compound	case	method	remark	initial-state Ga 1s binding energy relative to the average for gallium in the defect-free film [eV]	initial-state chemical shift of the Ga 1s XPS binding energy from the same atom's defect-free value [eV]
amorphous Ga2O3	Ga atom (bonded to 4 O; 3.34 Å from the defect) (the lower in shift of 2 such) at an O vacancy (charge 0; the missing O was bonded to 3 Ga; nearest metals Ga at 1.4 Å, Ga at 1.5 Å, Ga at 2.3 Å, Ga at 3.3 Å and Ga at 3.3 Å)	DFT-r2SCAN	not checked against measurements; a learned potential made the glass; with the core hole its sign may differ	0.11	-0.01
amorphous InGaZnO4 (cooled at 3 K/ps)	Ga atom (bonded to 4 O; 3.92 Å from the defect) at an O vacancy holding two H (charge +2; as one H on metal and a hydroxyl; the missing O was bonded to 2 In and 2 Zn; nearest metals In at 2.1 Å, In at 2.1 Å, Zn at 2.2 Å, Zn at 2.5 Å and Ga at 3.4 Å)	DFT-r2SCAN	not checked against measurements; a learned potential made the glass; without the cell's charged background, about 0.2 eV higher per unit of positive charge; with the core hole its sign may differ	0.29	0.19